Q: What does DFT (LDA) give for C18H8B2N4O4 (P-1) (at 1 GPa) (remark: doubtful)?
A: The hole effective mass (harmonic mean over directions) is 0.968 m₀.

Q: What does DFT-PBEsol give for Sr$_{2}$SbI (R$\bar{3}$m, No. 166)?
A: The hole effective mass (harmonic mean over directions) is 0.461 m₀, the isotropic shear modulus μ (Hill approximation) is 14.42 GPa, the E$_{Hill}$ is 36.14 GPa, the C$_{11}$ is 48.25 GPa and the C$_{12}$ is 15.61 GPa.

Task: estimate the DFT-r2SCAN result for orthorhombic Cs3 K1 O6 Rb2 (Imm2, #44) (+1.2% isotropic strain within the (001) plane).
Answer: hole effective mass (harmonic mean over directions) 2.258 m₀, elastic strain energy 0.864 meV per atom and average of the two in-plane principal stresses (tension taken as positive) 0.602 GPa

Task: estimate the rev-vdW-DF2 result for TlNbOBr$_{4}$ (C2, No. 5) (-0.8% biaxial strain in the (010) plane).
Answer: hole effective mass (harmonic mean over directions) 0.574 m₀, elastic strain energy 0.536 meV per atom and average of the two in-plane principal stresses (tension taken as positive) -0.317 GPa

Task: estimate the r2SCAN+rVV10 result for SiSb$_{4}$Te$_{7}$ (P$\bar{3}$m1, No. 164) (remark: doubtful: the gap is so narrow that the bands may be inverted).
Answer: hole effective mass (harmonic mean over directions) 0.054 m₀

Task: estimate the MGGAC result for Ca2Al2Se3Te2 (P-3m1).
Answer: hole effective mass (harmonic mean over directions) 0.748 m₀

Task: estimate the mBJ result for BaMgAg$_{2}$Ta$_{2}$O$_{8}$ (P$\bar{3}$, No. 147) (remark: doubtful).
Answer: hole effective mass (harmonic mean over directions) 2.752 m₀

Task: estimate the PBEsol+D3(BJ) result for RbAgF$_{6}$ (R$\bar{3}$, No. 148).
Answer: hole effective mass (harmonic mean over directions) 5.411 m₀